DFT results

r2SCAN gives NaTa(AsO4)2 (space group C2/m) a first-neighbor distance r(As–O) of 1.62 angstrom, a first-neighbor distance r(Ta–O) of 1.94 angstrom and a first-neighbor distance r(Na–O) of 2.38 angstrom.